First-principles data

| Formula | Case | Functional | Remark | Core-level N 1s binding energy (from the vacuum level of the adsorbate-free surface, calibrated to one measured line) [eV] |
|---|---|---|---|---|
| α-cristobalite SiO2(101) with 4.9 single silanols per nm² | N atom (in a molecule with no bond to the surface; bonded to 2 C and Si; one of 2 alike) of intact adsorbed SiH(NMe2)3, coverage 0.61 per nm² | r2SCAN ΔSCF on r2SCAN+rVV10 geometries | its lab check passed, but had no case like this | 403.76 |